Simulation summary

When Ga substituting for Ta in B-Ta2O5 (space group C2/c) (25% Ga) is calculated with HSE06, the unit-cell edge length a is 12.68 angstrom, the length of lattice vector b is 4.950 angstrom, the cell parameter along the c axis is 5.529 angstrom, the average of the 6 shortest interatomic distances from the doping site is 1.981 angstrom and the relative change in volume per atom is 0.727 %.

When W2Pt2AgAu (space group Imma) is calculated with r2SCAN, the mean density of states in a window of roughly ±0.4 eV centred on EF is 0.405 states/eV per atom and the mixing energy relative to WPtAg and WPtAu in the P4/nmm structure is -16.22 meV/atom.

When Nb_Ag (site 1 of 2) in silver orthothiophosphate (space group Pmn21) (1 of 12 replaced) is calculated with HSE06, the substitutional energy is 0.79 eV.

When ScPd3Au3 (space group R-3) is calculated with r2SCAN+SOC, the calculated Eg is 0.00 eV.

When a dicalcium stannate(100) slab (space group Pbam) (thickness t = 5.7 Å) is calculated with HSE12s (remark: doubtful: it includes the strain energy of another functional's geometry), the surface energy is 1.74 J m-2.

When the (10-10) surface of NiRhF6 (space group R-3) (5.7 Å film) is calculated with r2SCAN+rVV10, the magnetization M is 0.38 μ_B/atom.

When the (110) surface of SrNi4P2 (space group Cmmm) (14.9 Å film) is calculated with PET-OMat-S (machine-learned potential), the surface energy is 1.17 J m-2.

We ran PBEsol+DMFT on an Ag2Cr2SnS6(010) slab (space group C2/m) (thickness t = 10.7 Å) and found that its largest long-lived d-shell local moment in the paramagnetic state is 3.117 μB and its maximum equal-time d-shell moment is 3.340 μB.

We ran PBEsol+DMFT on FeCo5 (space group P-3m1) and found that its largest long-lived d-shell local moment in the paramagnetic state is 2.289 μB and its maximum equal-time d-shell moment is 2.612 μB.

When Ba2SiSe2S2 (space group P21/m) is calculated with r2SCAN, the volume is 28.9 Å3/atom.

When Fr5Br2I3 (space group C2/m) is calculated with HSE06, the enthalpy of formation is -1.76 eV/atom.

When Ta_Hf (site 1 of 3) in Hf3Ti2Se9Te (space group P3m1) (1 of 9 replaced) is calculated with SCAN+rVV10, the mean density of states in a window of roughly ±0.4 eV centred on EF is 0.272 states/eV per atom.

When a (10-10)-cut slab of LiTl2TiCl6 (thickness: approx. 12 Å, indexing: ordered cell, substitution: F for outermost Cl) is calculated with PBEsol, the nearest-neighbor distance averaged over all atoms is 2.398 angstrom, the thickness between the outermost atoms is 8.685 angstrom and the distance from a substituted site to the nearest host atom in the film is 1.862 angstrom.

We ran PBEsol+D3(BJ) on Sn_Tl in Cu2TlInS4 (space group I-4) (1 of 4 replaced) (remark: doubtful) and found that its M_tot per cell is 0.391 μB and its largest local spin magnetic moment μ_spin is 0.047 μB.

We ran r2SCAN on La_i^0 in La2NiAg (space group P21/m) (calculated in a cell of 32 atoms) and found that its maximum host-atom displacement Δr_max is 0.544 angstrom.

We ran HSE06 on Ta4W5Mo (space group P4/mmm) and found that its mean density of states in a window of roughly ±0.2 eV centred on EF is 0.490 states/eV per atom.

We ran PBEsol on a TiPt2CuAl2(110) slab (space group P2/m) (thickness t = 11.3 Å) and found that its mean density of states in a window of roughly ±0.2 eV centred on EF is 0.473 states/eV per atom.

We ran r2SCAN+rVV10 on a Ni2InSn2(100) slab (space group Pmmn) (thickness t = 6.6 Å) and found that its surface energy is 0.99 J m-2.

We ran TASK on a Sr2Cu6As5(101) slab (space group I4/mmm) (thickness t = 12.4 Å) (remark: doubtful: the cells may differ in a second way, such as a distortion that only some of them made, so their differences needn't come from the stated change) and found that its mean density of states in a window of roughly ±0.2 eV centred on EF is 0.307 states/eV per atom.

When the (100) surface of ScCoH3 (space group Cmcm) (3.4 Å film) is calculated with LDA, the ionization potential (IP) is 2.79 eV.

We ran vdW-DF-C09 on a neutral Sb interstitial in In3GaSb4 (space group C2) (24-atom cell, from the pure elements) (remark: doubtful: it includes the strain energy of another functional's geometry) and found that its E_f is 1.20 eV.

We ran optB88-vdW on YRh2Sn (space group I4/mmm) and found that its mean density of states in a window of roughly ±0.4 eV centred on EF is 0.496 states/eV per atom.

When Vac_Sn^0 (site 4 of 5) in Au4AgCu2Sn5 (space group P3m1) (36-atom host supercell, chemical potentials taken from the elemental phases) is calculated with PBEsol (remark: doubtful), the E_f is 1.32 eV.

When BeCd3Te3Se (space group R3m) is calculated with r2SCAN, the volume is 30.1 Å3/atom.